Calculated properties

With LC-ωPBE-D3(BJ)/SMD//B3LYP-D4, we obtain for Si–N bond cleavage by H<sub>3</sub>PO<sub>4</sub> together with H<sub>3</sub>O⁺ in the silicon nitride cluster model Si(OH)<sub>3</sub>-N(SiH<sub>3</sub>)<sub>2</sub> in aqueous solution (microsolvated by 3 additional H2O, c(preassociated etchant) = 1 mol/L, associative path) (remark: this method missed its lab check; ωB97M-V's Si-N barriers are far below those from measured etch rates) an effective activation Gibbs energy at 25 °C (maximum rise above the lowest preceding minimum, reactants included) of 52.4 kJ/mol and a log10 k (Eyring, per bond, k in s⁻¹, 25 °C, 1 M preassociated etchant) of 3.6. Calculations on the aqueous cleavage of the Si-O bond of Si(CH2Cl)(OH)2-OSiH3 (a cluster model of a low-k film or a silane's monolayer) by HF with H3O⁺ (3 further explicit waters, etchant at 1 mol/L, its parts already together, a second alternative to the lowest path found, associative path) with ωB97M-V/SMD//B3LYP-D4 (remark: this method missed its lab check; the vibrations don't confirm a saddle) yield an effective activation Gibbs energy at 25 °C (maximum rise above the lowest preceding minimum, reactants included) of 72.4 kJ/mol. Calculations on the aqueous cleavage of the Si-O bond of Si(CH3)3-OSi(OH)3 (a cluster model of a silylated oxide or low-k film) by water (helped by F⁻) (direct reaction in 1 M etchant without forming an adduct, 3 extra explicit solvent waters) with PBE0-D3(BJ)/SMD//B3LYP-D4 (remark: this method missed its lab check) yield an effective activation Gibbs energy at 25 °C (maximum rise above the lowest preceding minimum, reactants included) of 114.7 kJ/mol and a lg(k/s⁻¹) per bond from Eyring theory at 25 °C and c(etchant) = 1 mol/L of -7.3. With PBE0-D3(BJ)/SMD//B3LYP-D4, we obtain for F⁻-induced Si–O bond scission in the SiO<sub>2</sub> model cluster Si(OH)F<sub>2</sub>-OSiH<sub>3</sub> in water (associative alternative to the lowest reaction path identified, at 1 M etchant with 2 more explicit waters) (remark: this method missed its lab check) an effective activation Gibbs energy at 25 °C (maximum rise above the lowest preceding minimum, reactants included) of 71.6 kJ/mol. Calculations on the aqueous cleavage of the Ge-H bond of Ge(SiH3)2F-H (a cluster model of SiGe) by F⁻ (3 further explicit waters, etchant at 1 mol/L, an alternative to the lowest path found, associative path) with PBE0-D3(BJ)/SMD//B3LYP-D4 (remark: this method missed its lab check; rough, as a constrained structure stands in for a saddle; ωB97M-V's barriers for Ge and SiGe are far above those from measured etch rates) yield an effective activation Gibbs energy at 25 °C (maximum rise above the lowest preceding minimum, reactants included) of 146.5 kJ/mol. Calculations on the aqueous cleavage of the Si-H bond of Si(BH3⁻)(SiH3)(OH)-H (a cluster model of silicon with boron) by F⁻ (3 extra explicit H2O, [etchant] = 1 M, associative pathway) with r²SCAN-D4/SMD//B3LYP-D4 (remark: this method missed its lab check; continuum solvation is poor at so high a charge) yield an effective activation Gibbs energy at 25 °C (maximum rise above the lowest preceding minimum, reactants included) of 103.3 kJ/mol and a lg(k/s⁻¹) per bond from Eyring theory at 25 °C and c(etchant) = 1 mol/L of -5.3. With LC-ωPBE-D3(BJ)/SMD//B3LYP-D4, we obtain for Si–O bond rupture by aqueous OH⁻ attack on borosilicate glass modeled as the SiF<sub>3</sub>–OB(OH)<sub>3</sub>⁻ cluster (3 extra explicit H2O, [etchant] = 1 M, associative pathway) (remark: this method missed its lab check; continuum solvation is poor at so high a charge) an effective activation Gibbs energy at 25 °C (maximum rise above the lowest preceding minimum, reactants included) of 57.0 kJ/mol and a lg(k/s⁻¹) per bond from Eyring theory at 25 °C and c(etchant) = 1 mol/L of 2.8. With r²SCAN-D4/SMD//B3LYP-D4, we obtain for Nb–N bond scission by HCl(aq) in the NbO(OH)2-NHNbO(OH)2 cluster model of an oxidized Nb nitride surface (3 extra explicit H2O, [preassociated etchant] = 1 M, via initial coordination of the entering group to the metal) (remark: this method missed its lab check; rough, as its top isn't a saddle; the metal has fewer neighbors than in many solids, so may react far more easily than its film; the metal may hold too few waters; ωB97M-V's barriers on metals are below measured ones; forms with a further bridge, which can be much lower, were left out) an effective activation Gibbs energy at 25 °C (maximum rise above the lowest preceding minimum, reactants included) of 25.5 kJ/mol and a log10 k (Eyring, per bond, k in s⁻¹, 25 °C, 1 M preassociated etchant) of 8.3. Calculations on acid hydrolysis of the In–P bond in the InP cluster model In(OH)<sub>2</sub>(H<sub>2</sub>O)-PH<sub>2</sub> by aqueous H<sub>3</sub>O⁺ (hydrolytic pathway, 1 M etchant, 3 added explicit waters) with DLPNO-CCSD(T)/CBS//B3LYP-D4 plus ωB97M-V/SMD solvation (remark: this method missed its lab check; the metal has fewer neighbors than in many solids, so may react far more easily than its film; the metal may hold too few waters; ωB97M-V's barriers on metals are below measured ones) yield an effective activation Gibbs energy at 25 °C (maximum rise above the lowest preceding minimum, reactants included) of 98.4 kJ/mol and a lg(k/s⁻¹) per bond from Eyring theory at 25 °C and c(etchant) = 1 mol/L of -4.4. Calculations on the aqueous cleavage of the Si-O bond of Si(OSiH3)2(OH)-OSiH3 (a cluster model of SiO2) by water (helped by NH4⁺) (associative alternative to the lowest reaction path identified, at 1 M etchant with 3 more explicit waters) with LC-ωPBE-D3(BJ)/SMD//B3LYP-D4 (remark: this method missed its lab check) yield an effective activation Gibbs energy at 25 °C (maximum rise above the lowest preceding minimum, reactants included) of 93.9 kJ/mol. With ωB97M-V/SMD//B3LYP-D4, we obtain for the aqueous-phase reaction of H<sub>3</sub>PO<sub>4</sub> with Si(SiH<sub>3</sub>)<sub>2</sub>(OH)-SiH<sub>3</sub> (Si cluster model) that breaks the Si-Si bond (direct reaction in 1 M etchant without forming an adduct, 3 extra explicit solvent waters) (remark: this method missed its lab check) an effective activation Gibbs energy at 25 °C (maximum rise above the lowest preceding minimum, reactants included) of 121.2 kJ/mol, a lg(k/s⁻¹) per bond from Eyring theory at 25 °C and c(etchant) = 1 mol/L of -8.4 and a per-bond log_10(k<sub>TST</sub>/L mol⁻¹ s⁻¹) at 25 °C in the dilute limit of -8.4. Calculations on the aqueous cleavage of the Ge-H bond of GeH3-H by OH⁻ (3 further explicit waters, etchant at 1 mol/L, an alternative to the lowest path found, direct path with no adduct) with LC-ωPBE-D3(BJ)/SMD//B3LYP-D4 (remark: this method missed its lab check; ωB97M-V's barriers for Ge and SiGe are far above those from measured etch rates) yield an effective activation Gibbs energy at 25 °C (maximum rise above the lowest preceding minimum, reactants included) of 141.0 kJ/mol.